monoclinic AgBi2O3F (P2_1/m, monoclinic)
functional: LDA
remark: doubtful: it includes the strain energy of another functional's geometry
formation energy: -1.3 eV per atom

monoclinic Rh3Ni2CuAl6 (C2/m, monoclinic), (001) facet, 18.7 Å slab
functional: r2SCAN
density of states within about 0.2 eV of the Fermi level: 0.417 states/eV per atom